First-principles data

PBE+D3(BJ) gives the Cl(Te) defect in Mo2SSe2Te (space group P3m1, No. 156) (1-in-4 doping, with +1.6% equibiaxial strain parallel to (0001)) a substitution energy E_sub of -0.1 eV.
DFT (PBE) predicts that Pt2GeSi(010) (space group Pmc21, No. 26) (12.0 Å thick) (remark: doubtful: it includes the strain energy of another functional's geometry) has a γ_surf of 1.7 J/m^2.
SevenNet-l3i5 (machine-learned potential) gives InGa3P4 (space group Cm) a mean atomic volume of 22 A^3/atom.
DFT (PBE) predicts that Cu has a lattice constant a of 3.633 Å, a density of 8.802 g/cc, an average nearest-neighbor distance of 2.569 Å and an average nearest-neighbor distance around Cu (CN = 12) of 2.569 Å. As measured, Cu (Fm-3m) has a = 3.6 Å (fcc, 293 K) and a density of 8.92 g/cm³ (fcc, 298 K).
DFT (PBEsol) predicts that TiHfSi4 (space group P-1, No. 2) has a lattice constant a of 3.592 Å, a cell parameter along the b axis of 7.195 Å and a c-axis lattice parameter of 8.011 Å.
SevenNet-l3i5 (machine-learned potential) predicts that alpha-CdSO4 (space group Pmn21, No. 31) has a formation energy from the elements of -1.4 eV/atom. In the lab, it shows a formation enthalpy of -933.4 kJ/mol (single crystal, 298 K).
DFT (r2SCAN) predicts that WZrC2(11-20) (space group P-6m2, No. 187) (7.6 Å thick) has an average DOS within approximately ±0.2 eV of the Fermi level of 0.459 states/eV per atom.
HSEsol predicts that the (100) surface of GeSiO4 (space group P-421m) (6.5 Å film) has an E_vac − E_CBM of 5.0 eV.
r2SCAN+rVV10 gives the Ag(Mn) defect in Al2MnO4 spinel (1 out of 8) a substitution energy E_sub of 4.7 eV.
DFT (PBE) gives the Si(As) defect (site 2 of 4) in AlIn5P2As4 (space group Pm, No. 6) (1 out of 8) a substitution energy E_sub of 1.5 eV.
r2SCAN+rVV10 predicts that the V(S)^{0} defect in Sn2SSe3 (space group P3m1, No. 156) (24-atom cell, μi = μi(pure element)) (remark: doubtful: it includes the strain energy of another functional's geometry) has an E_f of 1.8 eV.
DFT (PBEsol) predicts that the Nb(Mo) defect (site 3 of 4) in RuMo7N8 (space group P-3m1, No. 164) (4.76% Nb-doped) has a lattice constant a of 2.838 Å, a c-axis lattice parameter of 22.56 Å, an average distance from the dopant site to its 6 nearest neighbors of 2.210 Å and an atomic volume change ΔΩ/Ω0 of 0.319 %.